Calculated properties

With ωB97M-V/SMD//B3LYP-D4, we obtain for the third transition state in the aqueous cleavage of the Ge-O bond of Ge(OH)3-OSi(OH)3 (a cluster model of SiGe's oxide) by HF with H3O⁺ (3 further explicit waters, etchant at 1 mol/L, its parts already together, associative path; at this point: Ge-O breaks) a Ge–O(leaving group) Wiberg bond index of 0.08, a q_IAO(central Ge) of 1.85 e and a q_IAO(leaving O) of -0.90 e. Calculations on the third saddle point along the reaction coordinate for Ge–O cleavage by HF₂⁻ in water (GeO₂ modeled as a Ge(OH)₃-OGe(OH)₃ cluster) (3 further explicit waters, etchant at 1 mol/L, associative path; at this point: Ge-O breaks) with ωB97M-V/SMD//B3LYP-D4 yield a Ge–O(leaving group) Wiberg bond index of 0.06, a q_IAO(central Ge) of 1.82 e and a q_IAO(leaving O) of -0.87 e. Calculations on the first transition state in the aqueous cleavage of the Ge-O bond of Ge(OH)3-OSiH3 (a cluster model of SiGe's oxide) by NH2OH (by its O) (3 further explicit waters, etchant at 1 mol/L, associative path; at this point: Ge-O forms) with ωB97M-V/SMD//B3LYP-D4 yield a Ge–O(leaving group) Wiberg bond index of 0.68, a q_IAO(central Ge) of 1.75 e, a q_IAO(leaving O) of -0.98 e and a Wiberg bond order of the Ge–O bond being formed of 0.12. With ωB97M-V/SMD//B3LYP-D4, we obtain for the second intermediate in the aqueous cleavage of the Ge-O bond of GeCl2(OH)-OGeH3 (a cluster model of GeO2) by water (3 further explicit waters, in pure water, associative path; at this point: adduct) a Ge–O(leaving group) Wiberg bond index of 0.70, a q_IAO(central Ge) of 1.50 e and a q_IAO(leaving O) of -0.90 e. With ωB97M-V/SMD//B3LYP-D4, we obtain for the first transition state in the aqueous cleavage of the Ge-O bond of Ge(OH)3-OSi(OH)3 (a cluster model of SiGe's oxide) by H3PO4 (3 further explicit waters, etchant at 1 mol/L, associative path; at this point: Ge-O forms) a Ge–O(leaving group) Wiberg bond index of 0.71, a q_IAO(central Ge) of 1.75 e, a q_IAO(leaving O) of -0.98 e and a Wiberg bond order of the Ge–O bond being formed of 0.21. Calculations on transition state 2 of the GeCl(OH)₂-OGeH₃ + HF₂⁻ reaction in aqueous solution (Ge–O scission, cluster model of GeO₂) (3 further explicit waters, etchant at 1 mol/L, associative path; at this point: H transfer) with ωB97M-V/SMD//B3LYP-D4 yield a Ge–O(leaving group) Wiberg bond index of 0.51, a q_IAO(central Ge) of 1.64 e and a q_IAO(leaving O) of -0.84 e. With ωB97M-V/SMD//B3LYP-D4, we obtain for the second intermediate in the aqueous cleavage of the Ge-O bond of Ge(OH)3-OSi(OH)3 (a cluster model of SiGe's oxide) by H2O2 (keeping its O-O bond) (3 further explicit waters, etchant at 1 mol/L, associative path; at this point: adduct) a Ge–O(leaving group) Wiberg bond index of 0.37, a q_IAO(central Ge) of 1.74 e and a q_IAO(leaving O) of -0.85 e. With ωB97M-V/SMD//B3LYP-D4, we obtain for the first intermediate in the aqueous cleavage of the Ge-O bond of Ge(OH)3-OSi(OH)3 (a cluster model of SiGe's oxide) by H3PO4 (3 further explicit waters, etchant at 1 mol/L, associative path; at this point: adduct) a Ge–O(leaving group) Wiberg bond index of 0.68, a q_IAO(central Ge) of 1.75 e and a q_IAO(leaving O) of -0.99 e. Calculations on the first transition state in the aqueous cleavage of the Ge-O bond of Ge(OH)2F-OSiH3 (a cluster model of SiGe's oxide) by H2O2 (keeping its O-O bond) (3 further explicit waters, etchant at 1 mol/L, associative path; at this point: Ge-O forms and H transfer) with ωB97M-V/SMD//B3LYP-D4 yield a Ge–O(leaving group) Wiberg bond index of 0.68, a q_IAO(central Ge) of 1.77 e, a q_IAO(leaving O) of -0.97 e and a Wiberg bond order of the Ge–O bond being formed of 0.39. With ωB97M-V/SMD//B3LYP-D4, we obtain for the third intermediate in the aqueous cleavage of the Ge-O bond of Ge(OH)F2-OGe(OH)3 (a cluster model of GeO2) by H2O2 (keeping its O-O bond) (3 further explicit waters, etchant at 1 mol/L, associative path; at this point: adduct) a Ge–O(leaving group) Wiberg bond index of 0.58, a q_IAO(central Ge) of 1.76 e and a q_IAO(leaving O) of -0.93 e. Calculations on the intermediate in the aqueous cleavage of the Ge-O bond of GeH(GeH3)2-OH (a cluster model of germanium) by HCl (3 further explicit waters, etchant at 1 mol/L, its parts already together, associative path; at this point: adduct) with ωB97M-V/SMD//B3LYP-D4 yield a Ge–O(leaving group) Wiberg bond index of 0.17, a q_IAO(central Ge) of 0.37 e, a q_IAO(leaving O) of -0.76 e and a Wiberg index of the Ge–Cl bond just formed of 0.60. With ωB97M-V/SMD//B3LYP-D4, we obtain for the first transition state in the aqueous cleavage of the Ge-O bond of Ge(OH)3-OSi(OH)3 (a cluster model of SiGe's oxide) by HF with H3O⁺ (3 further explicit waters, etchant at 1 mol/L, its parts already together, associative path; at this point: Ge-F forms and H transfer) a Ge–O(leaving group) Wiberg bond index of 0.71, a q_IAO(central Ge) of 1.79 e, a q_IAO(leaving O) of -0.97 e and a Wiberg bond order of the Ge–F bond being formed of 0.16. Calculations on transition state 2 of the GeCl₂(OH)-OGeH₃ + OH⁻ reaction in aqueous solution (Ge–O scission, cluster model of GeO₂) (3 further explicit waters, etchant at 1 mol/L, associative path; at this point: Ge-O forms) with ωB97M-V/SMD//B3LYP-D4 yield a Ge–O(leaving group) Wiberg bond index of 0.65, a q_IAO(central Ge) of 1.44 e, a q_IAO(leaving O) of -0.93 e and a Wiberg bond order of the Ge–O bond being formed of 0.13. Calculations on the second transition state in the aqueous cleavage of the Ge-O bond of Ge(OH)3-OSiH3 (a cluster model of SiGe's oxide) by HO2⁻ (keeping its O-O bond) (3 further explicit waters, etchant at 1 mol/L, associative path; at this point: Ge-O breaks) with ωB97M-V/SMD//B3LYP-D4 yield a Ge–O(leaving group) Wiberg bond index of 0.14, a q_IAO(central Ge) of 1.73 e and a q_IAO(leaving O) of -1.02 e. With ωB97M-V/SMD//B3LYP-D4, we obtain for the first transition state in the aqueous cleavage of the Ge-O bond of Ge(OH)3-OSiH3 (a cluster model of SiGe's oxide) by water (3 further explicit waters, in pure water, associative path; at this point: Ge-O forms) a Ge–O(leaving group) Wiberg bond index of 0.73, a q_IAO(central Ge) of 1.78 e, a q_IAO(leaving O) of -0.98 e and a Wiberg bond order of the Ge–O bond being formed of 0.09. With ωB97M-V/SMD//B3LYP-D4, we obtain for the first intermediate in the aqueous cleavage of the Ge-O bond of Ge(OH)3-OGe(OH)3 (a cluster model of GeO2) by acetic acid (3 further explicit waters, etchant at 1 mol/L, associative path; at this point: adduct) a Ge–O(leaving group) Wiberg bond index of 0.69, a q_IAO(central Ge) of 1.72 e and a q_IAO(leaving O) of -0.94 e. With ωB97M-V/SMD//B3LYP-D4, we obtain for the first TS of the aqueous Ge(OH)F₂-OGe(OH)₃ + H₃PO₄ reaction (Ge-O bond breaking, cluster model of GeO₂) (3 further explicit waters, etchant at 1 mol/L, associative path; at this point: Ge-O forms) a Ge–O(leaving group) Wiberg bond index of 0.81, a q_IAO(central Ge) of 1.90 e, a q_IAO(leaving O) of -0.92 e and a Wiberg bond order of the Ge–O bond being formed of 0.05. Calculations on the first intermediate in the aqueous cleavage of the Ge-O bond of GeF3-OSiH3 (a cluster model of SiGe's oxide) by HF2⁻ (3 further explicit waters, etchant at 1 mol/L, associative path; at this point: adduct) with ωB97M-V/SMD//B3LYP-D4 yield a Ge–O(leaving group) Wiberg bond index of 0.73, a q_IAO(central Ge) of 1.91 e and a q_IAO(leaving O) of -0.98 e. With ωB97M-V/SMD//B3LYP-D4, we obtain for the third intermediate in the aqueous cleavage of the Ge-O bond of GeF3-OSiH3 (a cluster model of SiGe's oxide) by HF with H3O⁺ (3 further explicit waters, etchant at 1 mol/L, its parts already together, associative path; at this point: adduct) a Ge–O(leaving group) Wiberg bond index of 0.41, a q_IAO(central Ge) of 1.88 e and a q_IAO(leaving O) of -0.81 e. Calculations on the third intermediate in the aqueous cleavage of the Ge-O bond of Ge(OH)2F-OGe(OH)3 (a cluster model of GeO2) by acid hydrolysis with H3O⁺ (3 further explicit waters, etchant at 1 mol/L, associative path; at this point: adduct) with ωB97M-V/SMD//B3LYP-D4 yield a Ge–O(leaving group) Wiberg bond index of 0.38, a q_IAO(central Ge) of 1.80 e and a q_IAO(leaving O) of -0.80 e. With ωB97M-V/SMD//B3LYP-D4, we obtain for the second intermediate in the aqueous cleavage of the Ge-O bond of Ge(OH)3-OGeH3 (a cluster model of GeO2) by water (3 further explicit waters, in pure water, associative path; at this point: adduct) a Ge–O(leaving group) Wiberg bond index of 0.63, a q_IAO(central Ge) of 1.70 e and a q_IAO(leaving O) of -0.91 e. Calculations on the second transition state in the aqueous cleavage of the Ge-O bond of Ge(OH)3-OH by HF with H3O⁺ (3 further explicit waters, etchant at 1 mol/L, its parts already together, associative path; at this point: H transfer) with ωB97M-V/SMD//B3LYP-D4 yield a Ge–O(leaving group) Wiberg bond index of 0.64, a q_IAO(central Ge) of 1.79 e and a q_IAO(leaving O) of -0.79 e. With ωB97M-V/SMD//B3LYP-D4, we obtain for GeH₂(SiH₃)-OH dissolved in water (reactant, before attack at the bond written as a dash) a Ge–O(leaving group) Wiberg bond index of 0.74, a q_IAO(central Ge) of 0.67 e, a q_IAO(leaving O) of -0.90 e, an E_HOMO of -10.157 eV and an ε_LUMO (orbital may be diffuse) of 1.017 eV. Calculations on the first transition state in the aqueous cleavage of the Ge-O bond of Ge(OH)F2-OGe(OH)3 (a cluster model of GeO2) by HF (3 further explicit waters, etchant at 1 mol/L, associative path; at this point: Ge-F forms and H transfer) with ωB97M-V/SMD//B3LYP-D4 yield a Ge–O(leaving group) Wiberg bond index of 0.80, a q_IAO(central Ge) of 1.89 e, a q_IAO(leaving O) of -0.92 e and a Wiberg bond order of the Ge–F bond being formed of 0.08. Calculations on the first transition state in the aqueous cleavage of the Ge-O bond of Ge(OH)3-OGe(OH)3 (a cluster model of GeO2) by water (3 further explicit waters, in pure water, associative path; at this point: Ge-O forms) with ωB97M-V/SMD//B3LYP-D4 yield a Ge–O(leaving group) Wiberg bond index of 0.70, a q_IAO(central Ge) of 1.74 e, a q_IAO(leaving O) of -0.93 e and a Wiberg bond order of the Ge–O bond being formed of 0.22. With ωB97M-V/SMD//B3LYP-D4, we obtain for the second transition state in the aqueous cleavage of the Ge-O bond of GeF3-OGe(OH)3 (a cluster model of GeO2) by HCl (3 further explicit waters, etchant at 1 mol/L, its parts already together, associative path; at this point: Ge-Cl forms) a Ge–O(leaving group) Wiberg bond index of 0.74, a q_IAO(central Ge) of 1.87 e, a q_IAO(leaving O) of -0.93 e and a Wiberg bond order of the Ge–Cl bond being formed of 0.07. Calculations on the third intermediate in the aqueous cleavage of the Ge-O bond of GeF3-OSiH3 (a cluster model of SiGe's oxide) by HF (3 further explicit waters, etchant at 1 mol/L, associative path; at this point: adduct) with ωB97M-V/SMD//B3LYP-D4 yield a Ge–O(leaving group) Wiberg bond index of 0.43, a q_IAO(central Ge) of 1.87 e and a q_IAO(leaving O) of -0.83 e. With ωB97M-V/SMD//B3LYP-D4, we obtain for transition state 2 of the Ge(OH)F₂-OGe(OH)₃ + OH⁻ reaction in aqueous solution (Ge–O scission, cluster model of GeO₂) (3 further explicit waters, etchant at 1 mol/L, associative path; at this point: H transfer) a Ge–O(leaving group) Wiberg bond index of 0.71, a q_IAO(central Ge) of 1.80 e and a q_IAO(leaving O) of -0.95 e. Calculations on the second intermediate in the aqueous cleavage of the Ge-O bond of GeCl3-OGeH3 (a cluster model of GeO2) by H2O2 (keeping its O-O bond) (3 further explicit waters, etchant at 1 mol/L, associative path; at this point: adduct) with ωB97M-V/SMD//B3LYP-D4 yield a Ge–O(leaving group) Wiberg bond index of 0.72, a q_IAO(central Ge) of 1.33 e and a q_IAO(leaving O) of -0.89 e.